Within r²SCAN, cleavage along a (100) plane doped with In at Mo sites in cubic Mo [Im-3m] (In coverage 2.52 atoms nm⁻² or 1 per 4 primitive 1×1 cells of the plane, no net cell charge, cut through a 1.58 Å interlayer gap, In embedded in the bulk before separation) (remark: r2SCAN probably overstates the clean faces' magnetism) is found to have an In Bader charge of -0.08 e, a closest In-Mo contact of 2.804 Å and an out-of-plane expansion at the sheet of 0.07 Å.
the third intermediate in the aqueous cleavage of the Si-N bond of Si(NHSiH3)2(NH2)-NH2 (a cluster model of silicon nitride) by HO2⁻ (keeping its O-O bond) (3 further explicit waters, etchant at 1 mol/L, associative path; at this point: adduct) was studied in ωB97M-V/SMD//B3LYP-D4, where its bond order (Wiberg) of the Si–N linkage to the departing fragment equals 0.40, its central Si atomic charge (IAO) equals 1.69 e, its q_IAO(leaving N) equals -0.77 e and its Si–O Wiberg index for the newly created bond equals 0.66.
Within r2SCAN with half a core hole, an O atom (neighbours Ga at 1.89 Å (which has 4 O), Ga at 1.97 Å (4 O), In at 2.23 Å (6 O), In at 2.43 Å (5 O); 3.97 Å from the defect) at an O vacancy (charge +2; the missing O was bonded to 2 In and 2 Ga; nearest metals Ga at 2.0 Å, Ga at 2.1 Å, In at 2.6 Å, In at 2.7 Å and In at 3.6 Å) in non-crystalline In-Ga oxide of metal composition In:Ga = 3:1 (remark: such values missed their lab check; a learned potential made the glass) is found to have a defect-induced shift of the same atom's O K-edge onset of 0.22 eV and a centre-of-gravity shift of the O K-edge absorption spectrum with respect to the same atom in the defect-free cell of -0.16 eV.
One impact of a neutral 50 eV Ar atom on bare Cu(111) surface (configuration of maximum force on the projectile, approach at 75° from perpendicular, extrapolated incoming path passing two first-layer Cu atoms at 1.68 and 0.98 Å, target temperature 0 K) was studied in PBEsol on r2SCAN geometries (remark: not checked against measurements; one trajectory, not a mean), where its E_pot − E_pot(slab at rest, projectile at ∞) equals 3.93 eV.
Zn_3/TiC(100) (clean surface) (no chemical reaction with the support) was studied in RPBE (remark: the same calculation in r2SCAN+rVV10 missed its lab check), where its E(heaped or upright) − E(flat-lying) equals 0.09 eV.
Within DD-PBE0 on HSE06 geometries, an aluminum atom occupying a germanium lattice site next to an aluminum atom occupying a germanium lattice site in rutile GeO2 [P42/mnm] (charge 0, spin 1, about Cs symmetry, nucleus: O with 3 Ge at 1.89 to 1.90 Å, 4.84 Å from the atom with the most spin, mean of 2 alike) is found to have an isotropic ¹⁷O HFCC of -1.45 MHz, an anisotropic part b of the ¹⁷O hyperfine interaction (A∥ = a_iso + 2b) of -2.51 MHz, a nuclear quadrupole coupling constant of ¹⁷O of 7.70 MHz and a site spin magnetisation (Voronoi-cell integration) of 0.025 electrons.
An oxygen substitutional next to an arsenic substitutional in cubic diamond (C) (charge state +1, Cs symmetry) was studied in HSE06 at r2SCAN's lattice, where its ⟨d(O–C)⟩ over 2 C neighbors of the defect O equals 1.410 Å.
Within ωB97X-D3(BJ), the initial complex formed between WBr5 and GeH2 in the gas phase en route to the insertion product W(GeH2Br)Br4 (doublet state) is found to have a W–Br separation for the bond that undergoes scission in the reaction of 2.60 Å, a Mayer bond order of the W–Br bond broken in the reaction of 0.65, a W-Ge bond distance (bond that forms during the reaction) of 3.18 Å, a MBO of the W–Ge bond that forms in the reaction of 0.22, a Ge-Br bond distance (bond that forms during the reaction) of 2.49 Å and a MBO of the Ge–Br bond that forms in the reaction of 0.63.
atomic F on the Si/Ti-terminated C54-TiSi2(131) surface (a < b < c, areal density 1.4 F nm⁻², lowest-energy site) was studied in BEEF-vdW on rescaled rev-vdW-DF2 geometries (remark: the same calculation in rev-vdW-DF2 missed its lab check on pure metals), where its E_ads of F vs. HF(g) − ½ H2(g), negative if exothermic equals -2.03 eV.
Within r2SCAN+rVV10, a wurtzite GaN (0001) slab model (space group P63mc, 7 cation layers, no substrate) (2×2 supercell, 3 OH⁻ added on the face P points toward and 3 H⁺ on the opposite face, 1 substitutional In_Ga per 35 Å² in the outermost cation layer of that opposite face) (remark: not checked against measurements; sensitive to the arrangement of H) is found to have a change in E_vac(positive polar face) − E_vac(negative polar face) due to doping of 0.03 eV.
Within PBE0-D3(BJ)//ωB97X-D3(BJ), gaseous YCl3(NMe3) (name: trichloro(trimethylamine)yttrium) (remark: not checked against measurements) is found to have an ionization energy without geometry relaxation of 10.22 eV, an adiabatic ionisation energy (cation relaxes to weakly associated fragments) of 8.77 eV, an adiabatic EA of 0.31 eV and a vertical photodetachment energy of the anion of 0.83 eV.
A zinc atom occupying a gallium lattice site next to a silicon atom occupying a gallium lattice site in GaN (net charge 0 e) was studied in r²SCAN (remark: such values missed their lab check), where its initial-state shift in N 1s core-electron binding energy (ΔCEBE) from its perfect-crystal value, for a single atom 1.1 Å from the defect center equals -0.10 eV, its average change in nitrogen 1s binding energy from its perfect-crystal value for 2 atoms 2.4 Å from the defect center (initial-state approximation) equals 0.40 eV, its average change in nitrogen 1s binding energy from its perfect-crystal value for 2 atoms 2.6 Å from the defect center (initial-state approximation) equals -0.51 eV, its initial-state shift in N 1s core-electron binding energy (ΔCEBE) from its perfect-crystal value, for a single atom 3.2 Å from the defect center equals 0.41 eV and its initial-state shift in N 1s core-electron binding energy (ΔCEBE) from its perfect-crystal value, for a single atom 3.4 Å from the defect center equals -0.50 eV.
An H atom (neighbours Zn at 1.58 Å (which has 3 O), Ga at 1.79 Å (4 O); nearest O at 2.39 and 2.56 Å) at an O vacancy with one H 3.1 Å away (charge 0; as H on metal; the missing O was bonded to 1 In, 1 Ga and 2 Zn; the metals nearest to the vacant site are Zn at 1.9 Å, In at 2.2 Å, In at 2.4 Å, Ga at 2.7 Å and Ga at 3.4 Å) in amorphous In-Ga-Zn oxide (In:Ga:Zn = 4:2:3) was studied in r²SCAN (remark: not checked against measurements; a learned potential made the glass; it may ionize in a larger cell; this form is never the stable one in HSE06), where its isotropic hyperfine constant A_iso of ¹H equals 21.8 MHz, its ¹H hyperfine coupling tensor principal component (smallest in magnitude) equals 20.5 MHz, its intermediate-magnitude principal value of the ¹H hyperfine tensor equals 20.7 MHz and its largest-magnitude eigenvalue of the ¹H hyperfine matrix equals 24.2 MHz.
the reaction Ni(EtCp)2(g) + 2 SiH3N(CH3)2(g) → NiSi2(s) + 2 cyclo[C(CHCH3)CHCHCHCH](g) + 2/7 cyclo[C(CCH2)CHCHCHCH](g) + 2 HCN(g) + 57/7 H2(g) was studied in RPBE//rev-vdW-DF2 (remark: this method missed its lab check, putting depositions too far uphill), where its electronic reaction energy ΔEr equals 5.34 eV, its Gibbs reaction energy at 200 °C, all gases at 1 bar each equals -1.85 eV, its Gibbs reaction energy at 300 °C, all gases at 1 bar each equals -3.05 eV and its Gibbs reaction energy at 400 °C, all gases at 1 bar each equals -4.26 eV.
A Si atom (bonded to 4 Si at 2.34 to 2.62 Å; 2.1 Å from the defect's centre; 3.4 Å into the Si0.75Ge0.25 from the interface) at a Ge vacancy (charge -1; spin moment 1 μB; 2.1 Å into the Si0.75Ge0.25 from the interface) in a stack of SiO2 on Si0.75Ge0.25(001) strained to Si was studied in PBEsol ΔSCF on HSE06 geometries (remark: atoms' shifts narrowly missed their lab check; one small model of the interface; the alloy is an ordered stand-in; the frozen core made Si's shifts 12% too large in test molecules), where its initial-state component of the Si 2p binding-energy shift, referenced to the average peak position inside the pristine Si0.75Ge0.25 equals -0.72 eV and its core-hole screening term in the silicon 2p photoemission shift from the mean line inside the Si0.75Ge0.25 before the defect is introduced equals -0.03 eV.
The reaction SiCl3* → SiCl2* + Cl* (further dissociation; following Si2Cl6 → SiCl3* + SiCl3*; the grafted Si is bonded to one N of the surface; SiCl3 = trichlorosilyl) on bare β-Si3N4(0001) (slab model with a 1.50 nm² lateral cell) was studied in transition-state theory on HSE06-D3(BJ)//r2SCAN+rVV10 (remark: not checked against measurements; the starting surface has a lower form), where its log10(k/s⁻¹) at 100 °C equals 4.5, its log10(k/s⁻¹) at 200 °C equals 6.2, its log10(k/s⁻¹) at 300 °C equals 7.3 and its log10(k/s⁻¹) at 400 °C equals 8.1.
the formation of CuHBrCl from CuCl and HBr by gas-phase oxidative addition was studied in ωB97X-D3(BJ), where its triplet-path activation entropy from the free reactants (298 K, 1 bar) equals -97.0 J/(mol K) and its change in zero-point energy on going from the free reactants to the triplet transition state equals -2.7 kJ mol⁻¹.
Within RPBE + harmonic transition-state theory on rescaled r2SCAN geometries and vibrations, interstitial bromine diffusion in tetragonal Ti2N [P42/mnm] (parallel to [001], where diffusion is fastest, HBr and H2 partial pressures of 1 bar each, dilute-solution approximation, ignoring compound formation) (remark: not checked against measurements; the small cell strains the saddle, raising its energy; one saddle of the network is mostly a move of host atoms, with an assumed prefactor; rough, as the barrier is comparable to kT) is found to have a log10 permeability in atoms/(m·s) at 100 °C of -49.5, a log10 permeability in atoms/(m·s) at 400 °C of -20.2 and a log10 permeability in atoms/(m·s) at 800 °C of -6.5.
Within HSE06, a native oxygen interstitial next to a zirconium atom occupying an yttrium lattice site in bixbyite Y2O3 (charge 0, spin 1/2, on the Y site with 6 O at a mean 2.28 Å, about C1 symmetry, nucleus: Zr with 7 O at 2.12 to 2.25 Å, part of the defect, 2.12 Å from the atom with the most spin) (remark: this charge is never the stable one; the sign means little, as η is near 1) is found to have a CQ(⁹¹Zr) of -17.4 MHz and a η_EFG of 0.98.
Within B2GP-PLYP-D3(BJ)//ωB97X-D3(BJ), the gas-phase dissociative electron attachment e⁻ + WCl4(OiPr)2 → WCl4(OiPr)⁻ + OiPr (remark: not checked against measurements) is found to have a minimum energy thermochemically required for the reaction at 0 K of 0.71 eV.
Within PBEsol, P21/c monoclinic HfO2 with cation-site Al (6.25%) and anion-site H (3.12%) (fully relaxed, single Hf30Al2O62H2 SQS) (remark: not checked against measurements) is found to have a ⟨ε∞⟩ of 4.89.
An O atom (bonded to 1 Ga and 3 Zn; 3.00 Å from the defect) at an O vacancy (charge 0; the missing O was bonded to 2 Ga and 1 Zn; nearest metals Ga at 1.2 Å, Ga at 1.7 Å, Zn at 2.7 Å, Ga at 3.1 Å and Zn at 3.3 Å) in non-crystalline Ga-Zn oxide of metal composition Ga:Zn = 1:1 was studied in LAK on r2SCAN geometries (remark: such values missed their lab check; a learned potential made the glass), where its ¹⁷O quadrupole coupling C_Q (eQV_zz/h) equals 2.74 MHz.
A native oxygen interstitial next to a tungsten atom occupying a hafnium lattice site in ZrHfO4 [Pc] (polar orthorhombic, layer-by-layer Hf/Zr ordering on (001), defect charge +1, total spin 1/2, defect point group ≈ C1) was studied in r2SCAN on HSE06 geometries (remark: this charge is never the stable one), where its total spin population on the Hf atoms equals 0.00 electrons, its total spin population on the O atoms equals 1.03 electrons, its total spin population on the W atoms equals -0.03 electrons and its total spin population on the Zr atoms equals 0.01 electrons.
Within HSE06 on r2SCAN geometries, an In atom (bonded to 6 O; to 5 O without the defect; 3.21 Å from the defect) at an O vacancy (charge 0; the missing O was bonded to 3 Ga; nearest metals Ga at 1.4 Å, Ga at 1.6 Å, Ga at 2.3 Å, In at 3.2 Å and In at 3.7 Å) in non-crystalline In-Ga oxide of metal composition In:Ga = 1:2 (remark: such values missed their lab check, which had only other elements; a learned potential made the glass; includes a lasting rearrangement of the glass) is found to have a C_Q(¹¹⁵In) of -288 MHz.